Task: estimate the rVV10 result for orthorhombic MoO2Cl2 (dichlorodioxomolybdenum(VI)) (Pmc21).
Answer: cell volume per atom 24.3 Å^3/atom

Task: estimate the GAM result for Hg3ZnTe4 (Pm) (remark: without LO-TO splitting).
Answer: ω_max(Γ) 137 1/cm